Calculated properties

We ran r2SCAN meta-GGA on migration of N along a Σ3 [1-10](112) symmetric tilt grain boundary in fcc-Rh (remark: this method missed its lab check) and found that its energy of substitutional N relative to the lowest-energy N configuration there is 1.10 eV and its relative stability of the N interstitial (energy above the lowest-energy N state there) is 0.00 eV.
When the aqueous oxidation of the Si-Si bond of SiF-Si at a corner of a ten-atom cage cut from silicon and capped with H, as on a (111) face (a cluster model of silicon) by H2O2 with F⁻ (3 further explicit waters, etchant at 1 mol/L, its parts already together, multistep oxidation) is calculated with LC-ωPBE-D3(BJ)/SMD//B3LYP-D4 (remark: this method missed its lab check), the largest free energy barrier at 25 °C measured from the reactants or any preceding minimum is 90.5 kJ/mol and the log₁₀(k_TST/s⁻¹) per bond (25 °C, [preassociated etchant] = 1 M) is -3.1.
When rock-salt GaN co-doped with 2.08 at.% Li and 4.17 at.% Si (cation basis) (zero external stress, random alloy modelled by one Ga45Si2LiN48 SQS) is calculated with r2SCAN+rVV10, the effective CN of Ga is 5.9, the mean bond distance of Ga to its bonded neighbours is 2.099 Å, the effective CN of Li is 6.0, the mean bond distance of Li to its bonded neighbours is 2.209 Å, the effective CN of Si is 6.0 and the mean bond distance of Si to its bonded neighbours is 1.950 Å.
When outward diffusion of O at the stepped Ru(10-15) surface (the most weakly bound atom of an adsorbed layer of 14.8 O atoms/nm² (15 per cell), with the others left on the surface, from its most stable site 2.15 to 4.3 Å deep to that up to 2.15 Å deep) is calculated with RPBE + harmonic transition-state theory on rescaled rev-vdW-DF2 geometries and vibrations (remark: not checked against measurements), the log10 of the rate coefficient in 1/s at 200 °C is -1.5, the log10 of the rate coefficient in 1/s at 300 °C is 1.1 and the log10 of the rate coefficient in 1/s at 400 °C is 2.9.
When Cl on O's site next to N on O's site in monoclinic ZrO2 (P21/c) (charge +1, spin 1/2, on the O site with 3 Zr at a mean 2.09 Å and the O site with 3 Zr at a mean 2.09 Å, about C1 symmetry) is calculated with PBEsol on HSE06 geometries (remark: this charge is never the stable one), the combined contribution of all chlorine atoms to the net spin magnetisation is 0.00 electrons, the combined contribution of all nitrogen atoms to the net spin magnetisation is 0.78 electrons, the combined contribution of all oxygen atoms to the net spin magnetisation is 0.22 electrons and the combined contribution of all zirconium atoms to the net spin magnetisation is 0.00 electrons.
When gaseous ZrBr4 (name: zirconium tetrabromide) is calculated with G0W0@ωB97X-D3(BJ)//ωB97X-D3(BJ) (remark: not checked against measurements), the negative of the energy of occupied level 7 relative to vacuum, counted from the highest, degenerate levels grouped is 38.7 eV.
When a C atom (bonded to O, and to Ge of the surface) of intact adsorbed CO on clean Ge(100)-p(2×2) with buckled dimers (surface concentration Γ = 0.78 nm⁻²) is calculated with r2SCAN on r2SCAN+rVV10 geometries (remark: less sure, as electrons probably drifted into a level that the hole pulls down), the QTAIM charge of C in the presence of the core hole, including the hole's charge is 0.26 e and the adsorbate Bader electron gain in the core-hole state (overstates charge transfer) is 1.02.
When the gas-phase reaction [Ga(SiH3)3]2 → 2 Ga(SiH3)3 is calculated with a collision-limit estimate on CCSD(T)//PBE0-D3(BJ) (remark: not checked against measurements), the log10 of the upper limit to the high-pressure-limit rate constant (s⁻¹) at 200 °C is 9.3, the log10 of the upper limit to the high-pressure-limit rate constant (s⁻¹) at 300 °C is 11.0 and the log10 of the upper limit to the high-pressure-limit rate constant (s⁻¹) at 400 °C is 12.2.
When the reaction Y-O-H* + Zr(NMe2)4 → Y-O-Zr(NMe2)3* + HNMe2 (next cycle's ligand exchange; following O-H* + YCp3 → O-Y(C5H5)2* + CpH and then O-Y(C5H5)2* + H2O → O-Y(C5H5)(OH)* + CpH and then O-Y(C5H5)(OH)* + H2O → O-Y(OH)2* + CpH; the grafted Y is bonded to three O and one OH of the surface) on α-cristobalite SiO2(101) with 4.9 single silanols per nm² (1.63 nm² cell) is calculated with HSE06-D3(BJ)//r2SCAN+rVV10 (remark: r2SCAN+rVV10 missed its lab check on barriers; a barrierless path may exist; a lower path may exist; a surface group had already gained or lost an atom, unlike in the equation; the starting fragment isn't quite the equation's), the activation energy from the adsorbed state is 0.48 eV, the TS energy relative to isolated reactants is -1.41 eV, the E_a,rev (from adsorbed products) is 0.90 eV and the overall activation energy (maximum energy increase from any state to any later state, including desorption) is 0.90 eV.
When polar Pca2₁ Hf0.5Zr0.5O2 with anion-site C at 1.56% and charge-compensating O vacancies at 1.56% of the O sites (zero stress, single Hf16Zr16CO62 SQS, homogeneous polarization switching via Pbcm, O ions crossing the cation planes) is calculated with r2SCAN meta-GGA (remark: not checked against measurements), the activation barrier for ferroelectric switching is 184.8 meV per formula unit, the energy of the switched state relative to the initial state, with the dopant sites unchanged is -3.9 meV per formula unit and the spontaneous polarisation along c, taken as half the switched charge is 75.0 μC/cm².
We ran DFT (PBEsol) on an Au interstitial defect (Au_i) in rock-salt MgO (lowest-energy structure on the migration pathway) (remark: a rival form or path lies close; not checked against measurements) and found that its lowest principal value of the defect elastic dipole, q = -1, Fermi energy at the valence-band maximum (expansion positive) is 33.7 eV, its intermediate principal value of the elastic dipole tensor (positive = expansive) for charge state -1, Fermi level at the VBM is 47.7 eV and its most positive principal value of the elastic dipole tensor for charge state -1, Fermi level pinned at the VBM (positive for an expansive defect) is 52.0 eV.
When a vacancy–Sn defect pair (Va_Ga–Sn_Ga) in Ga1 In1 O4 Zn1 (P2/m) (ordered cations, spin moment of 1 μB in the +1 charge state and 2 μB in the 0 charge state, with the +1 state in a metastable geometry) is calculated with HSE06 hybrid DFT (remark: may be a broken-symmetry spin state; one charge is never the lowest (negative U); the spin is unsure; the carrier's state changes on the way, so the curve is extrapolated; from an extrapolated curve; such barriers missed their lab check, and real ones can be far lower), the classical electron capture barrier at charge +1 from the configuration coordinate diagram is 0.63 eV and the Marcus barrier height for electron trapping at the defect with charge +1 is 0.52 eV.
We ran r2SCAN meta-GGA on a Ga atom (bonded to 4 O; 3.04 Å from the defect) at interstitial H (charge +1; as a hydroxyl; nearest metals Zn at 2.3 Å, Zn at 2.5 Å, Ga at 2.6 Å, Zn at 2.8 Å and Zn at 2.9 Å) in amorphous Ga-Zn oxide (Ga:Zn = 1:2) (remark: not checked against measurements; a learned potential made the glass; without the cell's charged background, about 0.2 eV higher per unit of positive charge; with the core hole its sign may differ) and found that its initial-state Ga 1s binding energy relative to the average for gallium in the defect-free film is -0.37 eV and its Ga 1s binding energy shift in the initial-state approximation, relative to the same atom without the defect is 0.18 eV.
When a Si vacancy with added 2 H near the interface of Si2N2O on Si(001) (3.5 Å into the Si from interface 1) is calculated with r2SCAN meta-GGA (remark: one site in one model; one charge is only metastable; includes a wider rearrangement of the stack; a broken-symmetry spin state; the same calculation in HSE06 missed its lab check), the 0/-1 trap level above the silicon valence band edge is 0.88 eV.
We ran harmonic transition-state theory on r2SCAN+rVV10//rev-vdW-DF2 on CH3CH(CH3)OH(ads) → CH3CH(CH3)O(ads) + H(ads) on Mo(110) at a Cl precoverage of 8.0 nm⁻² (1.12 nm² surface supercell) (remark: the same calculation in rev-vdW-DF2 missed its lab check on clean surfaces' barriers; the layer rearranges into a higher form than its reference, and a lower one may exist; may be too fast, as any rise to the separated fragments isn't counted) and found that its log10 of the forward rate constant in s⁻¹ at 200 °C is 8.3, its log10 of the forward rate constant in s⁻¹ at 300 °C is 9.1 and its log10 of the forward rate constant in s⁻¹ at 400 °C is 9.7.
When an O atom (bonded to 2 In and 2 Zn; to 3 In and 1 Zn without the defect; 3.81 Å from the defect) at an O vacancy holding one H (charge -1; as H on metal; the missing O was bonded to 1 In, 1 Ga and 2 Zn; nearest metals Ga at 1.8 Å, Zn at 2.1 Å, In at 2.4 Å, Zn at 2.7 Å and Ga at 3.2 Å) in amorphous mixed oxide of indium, gallium and zinc in the atomic proportions 3:2:1 is calculated with LAK on r2SCAN geometries (remark: such values missed their lab check; a learned potential made the glass; it may ionize in a larger cell; metals trap two of the electrons, and in HSE06 such forms are almost never as stable as charge +1), the nuclear quadrupole coupling constant C_Q of ¹⁷O is 2.45 MHz.